Simulation summary

## orthorhombic yttrium palladium silicide YPd3Si2 (Imma)
r²SCAN results
modulus of rigidity (G): 59 GPa
Young's modulus E: 157 GPa

## monoclinic lithium rhodium niobium oxide LiRh2NbO6 (C2/m)
r²SCAN results
ρ: 5.62 g cm⁻³
energy relative to competing phases: 154 meV/atom
cohesive energy (E_coh): 5.28 eV atom⁻¹

## Zr2Ga7Ge (Imm2), no spin
GGA-PBE results
compression modulus: 85 GPa

## tetragonal intermetallic Rh4Sn (I4/m)
GGA-PBE results
ρ: 11.60 g cm⁻³
energy relative to competing phases: 12 meV/atom
cohesive energy (E_coh): 5.41 eV atom⁻¹
Fermi-level density of states: 0.94 per eV per atom

## cubic P (Pm-3m)
DFT-LDA results
magnetization M: 0.00 Bohr magnetons per atom

## cubic intermetallic Li16CaMg12 (I-43m)
r²SCAN results
magnetization M: 0.00 Bohr magnetons per atom

## trigonal potassium manganese chromium selenide KMnCrSe2 (P3m1)
r²SCAN results
ρ: 4.12 g cm⁻³
energy relative to competing phases: 87 meV/atom
cohesive energy (E_coh): 3.46 eV atom⁻¹

## rhombohedral H3B7O9 (R3)
GGA-PBE results
volume: 27.7 Å^3/atom

## alpha-MoO3 (Pnma)
r²SCAN results
magnetization M: 0.00 Bohr magnetons per atom

## orthorhombic CuNi(OH)2F2 (Fdd2)
a study of an altermagnet's splitting in HSE06 (with r2SCAN's k-mesh correction) results
remark: from a coarse k-mesh
HSE06 mean altermagnetic band splitting: 0.048 eV

## ilmenite-type KSbO3
HSE results
theoretical band gap: 4.69 eV

## tetragonal copper scandium aluminum sulfide Cu2ScAlS4 (I-4)
HSE results
theoretical band gap: 2.79 eV